the study of a defect (r2SCAN, against HSE06's band edges) gives interstitial Mn in Cd3ZnTe4 (space group I-42m) an interstitial's formation energy in mid-gap, from its element of 0.57 eV.